- Sc₄AsTe₄ [No. 87]: r²SCAN+SOC density of electronic states g(E) within roughly 0.4 eV on either side of the Fermi level 0.418 states/eV per atom
- (100)-oriented Ag₂SnS₂Se surface [No. 36], 18.3 Å thick film: vdW-DF3-opt1 electron affinity 4.88 eV
- ScZn₂BiO₆ [No. 146], neutral V(Sc) defect, 40-atom supercell: vdW-DF-C09 calculated maximum bandgap in the neighbourhood of the Fermi energy 0.941 eV, calculated occupied-unoccupied gap 0.000 eV
- Ga₃Al₃As₂Sb₄ [No. 25], Si(As) defect, site fraction 1/8: TASK calculated maximum bandgap in the neighbourhood of the Fermi energy 0.863 eV, calculated occupied-unoccupied gap 0.000 eV
- Pd3Se4 [I41/amd]: r²SCAN unit-cell parameter a 7.445 Å, c 10.59 Å
- awaruite (Ni₃Fe), Ca(Fe) defect, site fraction 1/8: PBEsol density of electronic states g(E) within roughly 0.4 eV on either side of the Fermi level 0.812 states/eV per atom, spin polarisation in the vicinity of the Fermi level -51.23 %, net spin magnetic moment per cell 33.77 Bohr magnetons, max. atomic spin moment m_s 2.871 Bohr magnetons
- B₃PAsSb [No. 8]: LDA calculated electronic band gap 0.66 eV
- Mg₃Y₃IrAgCu [No. 143]: r²SCAN unit-cell parameter a 7.528 Å, c 4.006 Å
- (112̄0)-oriented KAuCl₂ surface [No. 194], 9.9 Å thick film: HSE06 calculated electronic band gap 4.83 eV
- BiSbGeO₅ [No. 8]: r²SCAN formation enthalpy -1.56 eV atom⁻¹
- Mg₃MoO₆ [No. 146]: LDA calculated maximum bandgap in the neighbourhood of the Fermi energy 2.426 eV, calculated occupied-unoccupied gap 2.426 eV
- (110)-oriented MnCo₅Ga₄ surface [No. 123], 4.0 Å thick film: HSE06 (remark: doubtful) E_vac − E_F 4.36 eV